DFT results

neutral Ga–P bond hydrolysis in Ga(OH)$_2$(H$_2$O)–PH$_2$ (GaP cluster model) in water, 6 further explicit waters, in pure water, hydrolysis / ωB97M-V/C-PCM//B3LYP-D4 (remark: this method missed its lab check; the metal has fewer neighbors than in many solids, so may react far more easily than its film; the metal may hold too few waters; ωB97M-V's barriers on metals are below measured ones) / Gibbs free energy barrier at 25 °C (largest rise from the reactants or any preceding minimum): 69.8 kJ mol⁻¹ / lg(k/s⁻¹) per bond from Eyring theory in pure H2O at 25 °C: 0.6
Al1 Mg1 Si1 in Pnma, no. 62, r2SCAN structure, axes b < a < c / hybrid DFT (HSE06) / G/A (ballistic) across (001): 0.568 ×10¹⁵ S/m² / G/A (ballistic) across (100): 0.276 ×10¹⁵ S/m² / G/A (ballistic) across (010): 0.650 ×10¹⁵ S/m² / G/A (ballistic) across (110): 0.576 ×10¹⁵ S/m² / G/A (ballistic) across (101): 0.412 ×10¹⁵ S/m² / G/A (ballistic) across (011): 0.617 ×10¹⁵ S/m²
4H hexagonal GdAlO3, stress-free / DFT (PBEsol) (remark: not checked against measurements; the 4H hexagonal cell's phonons weren't tested) / energy relative to perovskite: 553.5 meV per formula unit
α-Al2O3 in R-3c, Fe on Al's site, net spin 2 μB at charge +1 and 3 μB at charge 0, in a metastable form at charge 0 / HISS (remark: a lower electronic state was found; such values missed their lab check) / emission FWHM at 0 K for electron capture in charge state +1: 0.86 eV
Hf$_{0.5}$Zr$_{0.5}$O$_2$ (polar orthorhombic Pca2₁) doped with Fe on 12.5% of the cation sublattice and charge-balanced by vacancies on 3.12% of O sites, stress-free, one quasi-random Hf14Zr14Fe4O62 cell, uniform polarization reversal with oxygen crossing the cation planes, through Pbcm / r2SCAN+rVV10 (remark: includes an atom's hop to another site; an electronic state is unsure) / V‡ per cation site: 32.63 Å³ / calculated energy band gap (at the transition state): 1.6 eV
OH-terminated amorphous HfO$_2$ (6.7 OH nm⁻²), bis(ethylcyclopentadienyl)ruthenium adsorbed on a full inhibitor layer of acetic acid (bound by AcOH + OH* → C2H3O2* + H2O; 6.7 per nm²), less one molecule per cell,, 1.19 nm² cell, gas at 10 Pa / transition-state theory on rev-vdW-DF2//r2SCAN+rVV10 (remark: not checked against measurements; one patch of a glass that a learned potential made; with estimated vibrations) / log₁₀ of the equilibrium fractional surface coverage of the undissociated molecule at 250 °C, reactions excluded: -9.4
pristine Ru(0001), reaction HfCp(NMe2)3 → Hf(C5H5)(NMe2)2* + NMe2* (HfCp(NMe2)3 = (cyclopentadienyl)tris(dimethylamido)hafnium) at a full inhibitor layer of acetic acid (bound by AcOH → C2H3O2* + ½ H2; 7.6 per nm²), less one molecule per cell,, 1.57 nm² cell, gas at 10 Pa / transition-state theory on optB88-vdW//r2SCAN+rVV10 (remark: not checked against measurements; from a constrained structure, not a true saddle; with estimated vibrations) / log10(k/s⁻¹) from the adsorbed state at 250 °C: -29.4
ZrBr4 adsorbed on α-cristobalite SiO2(101) with 4.9 single silanols per nm², coverage 0.61 per nm², intact / rev-vdW-DF2//r2SCAN+rVV10 (remark: the same calculation in r2SCAN+rVV10 missed its lab check) / adsorbate binding energy E$_b$ (more negative = stronger binding): -0.80 eV
Mo in Im$\bar{3}$m, no. 229, isolated 1.82 nm thick (111) slab, 20 atomic layers, 300 K, current along [1-21] / PBEsol + non-self-consistent spin-orbit coupling on rescaled r2SCAN geometries (remark: not checked against measurements) / Sharvin conductance per unit width: 9.17 G₀/nm / Sharvin conductance per unit area: 0.393 ×10¹⁵ S/m² / specific ballistic conductance (G/A) divided by its bulk value: 0.311 / conductivity normalised by its bulk value at the same constant τ: 0.132
hydrogen-terminated silicon (100)-(2×1) with one hydrogen atom at each end of every dimer, loss peak (mostly the Si-H stretch of SiH bonded to three Si) in the infrared difference spectrum (after less before, reacting groups only, field normal to the surface, 20 cm-1 line width) of the step Si-H* + Si(nPr)Cl3 → Si-Si(nPr)Cl2* + HCl, 1.2 nm² cell / r2SCAN+rVV10 (remark: the product may have lower forms) / harmonic frequency ω: 2158 1/cm
Mo6 cluster adsorbed on clean NiAl(110), lowest form found, unreacted with the surface / r2SCAN+rVV10 (remark: this method missed its lab check; a larger cell may hold a lower, longer shape; rests on an intact structure that is metastable against reacting with the surface) / fragmentation energy into adsorbed clusters of 3 and 3 atoms: 2.08 eV
dissociation of MoO$_2$H into MoO$_2$ and H in the gas phase / B2GP-PLYP-D3(BJ)//ωB97X-D3(BJ) (remark: not checked against measurements) / dissociation energy at 0 K: 3.01 eV
GaN(0001)-2×2, N adatom structure, H-covered, neutral Ca atom on Ga's site, 1.05 nm² cell / r2SCAN+rVV10 (remark: this method missed its lab check; includes a rearrangement of the surface; other bonds change too; the polar slab has an unscreened field) / segregation energy from the fifth atomic layer to the top atomic layer (a covered site) (negative if favourable): -1.43 eV
freestanding 1T-HfSe$_2$ monolayer with one H adatom / r2SCAN+rVV10 (remark: depends on the cell's size; the same atoms are lower as another defect; one charge is never the lowest in HSE06 (negative U); such values missed their lab check) / transition level ε(0/-) measured from the VBM: 0.86 eV / transition level ε(0/-) measured down from the CBM: 0.09 eV / charge-state transition energy E(0/-1) on the absolute vacuum scale: -5.04 eV
β-Si$_3$N$_4$(0001) surface with 6.0 NH$_2$/nm² and 6.0 NH/nm², reaction N-SiH(NMe2)2* + NH2 → N-Si(NMe2)2* + NH3 (hydrogen abstraction by a radical; following N-H* + SiH(NMe2)3 → N-SiH(NMe2)2* + HNMe2; the grafted Si is bonded to one NH of the surface), 1.50 nm² cell / r2SCAN+rVV10 / shift in the cell's dipole toward the vacuum after the step and purge of any gaseous product, referenced to the pre-step surface: 0.02 e Å
free-standing (100)-cut membrane of rutile-structured TiO$_2$ (P42/mnm) comprising 6 cationic layers, 2×2 cell, with 1 H2O taken up on each face per 54 Å² cell / r2SCAN+rVV10 (remark: not checked against measurements) / surface relaxation of the metal-layer spacing d_1,2 compared with the bulk crystal (first layer outermost, mean of both surfaces): -1.9 % / surface relaxation of the metal-layer spacing d_2,3 compared with the bulk crystal (first layer outermost, mean of both surfaces): 1.9 % / surface relaxation of the metal-layer spacing d_3,4 compared with the bulk crystal (first layer outermost, mean of both surfaces): -0.9 %
an O vacancy in amorphous In-Ga oxide (In:Ga = 3:1), 180-atom sample no. 3 / DD-PBE0 + transition-state theory with r2SCAN prefactors (remark: a learned potential made the glass; not checked against measurements) / defect diffusivity at 100 °C in charge state +2, as log10(D in cm²/s): -18.5 / defect diffusivity at 200 °C in charge state +2, as log10(D in cm²/s): -14.9 / defect diffusivity at 300 °C in charge state +2, as log10(D in cm²/s): -12.5 / defect diffusivity at 400 °C in charge state +2, as log10(D in cm²/s): -10.9
SiH$_2$Cl$_2$ adsorbed on OH/H$_2$O-terminated GaN(0001), 3 OH and 1 H$_2$O per 4 top Ga atoms, coverage 0.95 per nm², intact / ωB97M-V//r2SCAN+rVV10 (remark: not checked against measurements; the slab has an unscreened polarization field; the surface is metastable, as it has a lower form; at best metastable, as a reacted form is lower in r2SCAN+rVV10; a bond of the surface opens) / adsorbate binding energy E$_b$ (more negative = stronger binding): -0.62 eV
amorphous In-Zn oxide (In:Zn = 1:2), H atom (of a hydroxyl; nearest O at 1.005 and 1.59 Å; its O has In at 2.24 Å (which has 6 O), In at 2.26 Å (6 O), In at 2.28 Å (3 O)) at interstitial H (charge -1; as a hydroxyl; nearest metals In at 2.6 Å, Zn at 2.7 Å, In at 2.8 Å, Zn at 2.8 Å and Zn at 2.9 Å) / DFT (r2SCAN) (remark: such values missed their lab check, which had only other elements; a learned potential made the glass; metals trap two of the electrons, and in HSE06 such forms are almost never as stable as charge +1; includes a lasting rearrangement of the glass) / nuclear quadrupole coupling constant C_Q of ²H: 0.186 MHz / asymmetry η$_Q$ of the quadrupole coupling tensor: 0.03
C$_2$H$_4$ on an otherwise clean Ta(110) surface, coverage 0.81 per nm², intact / rev-vdW-DF2 (remark: the same calculation in r2SCAN+rVV10 missed its lab check; at best metastable, as a reacted form is lower in r2SCAN+rVV10) / adsorbate binding energy E$_b$ (more negative = stronger binding): -2.06 eV
threefold-coordinated Si atom with one dangling bond and three Si neighbours, near the interface between Si$_2$N$_2$O and Si(001), 1.0 Å into the Si from interface 2, total charge 0, reaction: Si-H → H in one of that atom's back bonds / DFT (r2SCAN) (remark: one path at one site in one model; only H's modes are counted; the same calculation in HSE06 missed its lab check) / zero-point energy correction to the forward activation energy, with hydrogen: -0.062 eV / zero-point energy correction to the forward activation energy, with deuterium: -0.044 eV / zero-point contribution to the barrier of the back reaction with hydrogen: -0.028 eV / ΔZPE of the reverse barrier with deuterium: -0.020 eV / reaction-energy shift from zero-point motion for ¹H: -0.034 eV / ZPE(final state) − ZPE(initial state), D isotope: -0.024 eV
Sc1 Si1 in Cmcm, no. 63, Si$_\text{i}$ / DFT (r2SCAN) (remark: this method missed its lab check on diffusion in compounds; a lower path may exist) / migration energy E$_m$ (∥ b): 1.80 eV / activation energy Q for diffusion ∥ b, defect formation energy plus migration barrier, stoichiometric compound at 300 °C: 5.14 eV
amorphous InGaZnO$_4$ generated with a cooling rate of 270 K/ps, Ga atom (neighbours O at 1.77, 1.80, 1.87 and 1.88 Å; nearest metal In at 2.94 Å; 2.42 Å from the defect) at interstitial H (charge +1; as a hydroxyl; nearest metals Ga at 2.4 Å, Ga at 2.6 Å, In at 2.7 Å, In at 2.8 Å and Ga at 2.9 Å) / DFT (r2SCAN) (remark: such values missed their lab check; a learned potential made the glass; the sign means little, as η is near 1) / ⁷¹Ga quadrupolar coupling constant C_Q: -19.7 MHz / asymmetry η$_Q$ of the quadrupole coupling tensor: 0.90
reaction of the SiO$_2$ model cluster SiF$_3$-OSi(OH)$_3$ with OH⁻ and N(CH$_3$)$_4$⁺ in water that breaks the Si–O bond, 3 further explicit waters, etchant at 1 mol/L, its parts already together, associative path / LC-ωPBE-D3(BJ)/SMD//B3LYP-D4 (remark: this method missed its lab check) / Gibbs free energy barrier at 25 °C (largest rise from the reactants or any preceding minimum): 64.3 kJ mol⁻¹ / log10 k (Eyring, per bond, k in s⁻¹, 25 °C, 1 M preassociated etchant): 1.5